α-cristobalite SiO2(101) slab terminated by 4.9 single Si–OH groups per nm² of surface, etch step (*O)3Ge(OH) + HCl(g) → (*O)3GeCl + H2O(g) (HCl replacing OH; Ge in place of the reacting Si atom), in-plane cell area of 1.63 nm² / HSE06-D3(BJ)//r2SCAN+rVV10 with a CCSD(T) cluster correction (remark: r2SCAN+rVV10 missed its lab check on barriers) / activation energy from the adsorbed state: 0.73 eV / transition state energy E_TS referenced to the free reactants: 0.40 eV / reverse barrier height measured from the adsorbed product state: 0.85 eV
hydrogen-terminated silicon (111) with one Si-H bond per top-layer atom, etch step (*Si)GeH2F + HF(g) + H2O(g) → *SiH + GeH2F2(g) + H2O(g) (HF breaking the last Ge-Si back bond, with H2O as the proton's relay), in-plane cell area of 1.15 nm² / HSE06-D3(BJ)//r2SCAN+rVV10 (remark: r2SCAN+rVV10 missed its lab check on barriers) / activation energy from the adsorbed state: 2.18 eV / transition state energy E_TS referenced to the free reactants: 1.27 eV / reverse barrier height measured from the adsorbed product state: 1.71 eV
Si0.5Ge0.5(100)-2×1 surface with one hydrogen atom bonded to each end of every dimer, reaction Si-H* + SiMe3(NMe2) → Si-SiMe3* + HNMe2 (SiMe3(NMe2) = (dimethylamino)trimethylsilane), supercell area of 1.22 nm² / rev-vdW-DF2//r2SCAN+rVV10 (remark: r2SCAN+rVV10 missed its lab check on barriers; one random arrangement of the alloy) / activation barrier from the adsorbed state: 1.14 eV / ΔE_TS (vs. separated reactants): 0.69 eV
NH2/NH-terminated β-Si3N4(0001) (6.0 NH2/nm², 6.0 NH/nm²), etch step (*N)2(*NH)SiF + H2O(g) → (*N)2SiF(OH)···*NH2 (H2O adding across the Si-N back bond (to *NH); biaxially strained by +2%), in-plane cell area of 1.56 nm² / HSE06-D3(BJ)//r2SCAN+rVV10 with a CCSD(T) cluster correction (remark: r2SCAN+rVV10 missed its lab check on barriers) / activation energy from the adsorbed state: 1.78 eV / transition state energy E_TS referenced to the free reactants: 1.39 eV / reverse barrier: 0.75 eV
a-Al2O3 with a surface OH coverage of 7.2 per nm², reaction WCl5 → WCl4* + Cl*, supercell area of 1.11 nm² / optB88-vdW//r2SCAN+rVV10 (remark: r2SCAN+rVV10 missed its lab check on barriers; a higher saddle may lie on the way; an unconfirmed saddle; includes a surface proton's move; one patch of a glass that a learned potential made; other bonds change too; the adsorbed molecule has a nearly broken bond; the slab has a lower form) / activation barrier from the adsorbed state: 0.49 eV
amorphous HfO2 with 6.7 F per nm², ligand transfer F* + In(CH3)3 → CH3* + InF(CH3)2, which hands CH3 to a top Hf atom (originally bonded to 5 F and 1 O), 1.19 nm² cell / HSE06-D3(BJ)//r2SCAN+rVV10 (remark: r2SCAN+rVV10 missed its lab check on barriers; a higher saddle may lie on the way; a lower path may exist; one patch of a glass that a learned potential made; the barrier may be largely the molecule's release from another site; the surface is metastable, as it has a lower form) / activation energy from the adsorbed state: 0.88 eV / apparent activation barrier relative to the separated reactants: -0.31 eV / E_a,rev (from the adsorbed products): 0.18 eV